DFT results

According to DFT (r2SCAN), Aurivillius-phase barium bismuth niobate has an energy of formation of -2.5 eV per atom.
At the HSE06+D3 level, ZnGaAsS [R3m, No. 160] shows a volume of 21 Å³ per atom.